Calculated properties

Formula; Space group; Method; Result
monoclinic Ag₂HgSnTeS₃; #8; r2SCAN+rVV10; bulk modulus K 46 GPa
orthorhombic CaEu₄C₃P₂; #62; DFT (r2SCAN); "crystal density 6.03 g cm⁻³; energy relative to competing phases 34 meV/atom; crystal binding energy relative to isolated atoms 4.82 eV per atom"